Calculated properties

Within r2SCAN, the (01-12) facet of Ti8C3N2 (R-3m) is found to have a surface energy of 2.0 J/m². Tutton salt K2Cu(SeO4)2·6H2O was studied in r2SCAN+U+rVV10, where its calculated band gap equals 2.7 eV. Within r2SCAN, BeAlH5 (P2_1) is found to have a shear modulus of 31 GPa and a Young's modulus of 70 GPa. MnAs2O4 (P4_2/mbc) was studied in r2SCAN+U, where its volume equals 15 Å³ per atom. Within HSE06, Bi2CoFeO6 (P4mm) is found to have a net magnetic moment of 0.0 μB per atom. Within r2SCAN+rVV10, digallium pentatelluride (Ga2Te5) (I4/m) is found to have a density of 5.85 g/cm³, an energy above competing phases of -16 meV/atom and a cohesive energy of 2.92 eV/atom. Experimentally, it has a density of 5.85 g/cm³ (tetragonal, single crystal, directly measured density). Within HSE06, with r2SCAN's spin-orbit correction, sodium tetrathiostannate (Na4SnS4) (P-42_1c) is found to have a calculated band gap in the cell of 3.20 eV. Experimentally, Na4SnS4 (tetragonal, second modification) has a band gap of 3.25 eV. KAg2Cl3 (P-3m1) was studied in r2SCAN+rVV10, where its net magnetic moment equals 0.0 μB per atom.